Computed values

Crystal & System & Theory & Remark & Intrinsic-atomic-orbital (IAO) charge of C (ground state) [e] \\
\hline
SiO$_2$ on the (0001) and (000-1) surfaces of 4H-SiC & C atom (bonded to 4 Si at 1.86 to 1.92 Å; 3.1 Å from the defect's centre; 6.4 Å into the 4H-SiC from the interface at the Si face (0001) of 4H-SiC) at Si on C's site (charge +1; spin moment 1 μB; 6.4 Å into the 4H-SiC from the interface at the Si face (0001) of 4H-SiC) in a stack & HSE06 & one small model of the interface; not converged with the cell's size & -1.01 \\